DFT results

alpha-quartz silicon(IV) oxide(0001) [P3121, trigonal], slab thickness = 11.0 Å by DFT (PBEsol) (remark: doubtful: it includes the strain energy of another functional's geometry) => surface energy 2.29 J/m²; vs experiment: SiO2 (quartz, P3121): mean surface energy 0.78 J/m² (powder)
monoclinic Ni3Cd2Sn2 [C2/m, monoclinic] by DFT (PBE) => formation energy -0.07 eV per atom
orthorhombic W2MoSi6 [Immm, orthorhombic], Ge dopant on a Si site (Ge_Si) (next to 2 Mo, 5 Si and 3 W), with 16.7% germanium by DFT (PBEsol) => density of states within about 0.4 eV of the Fermi level 0.158 states/eV per atom
reidite (ZrSiO4) [I41/a], (001) surface, 5.3 Å film by HSE06@PBE => electron affinity 2.50 eV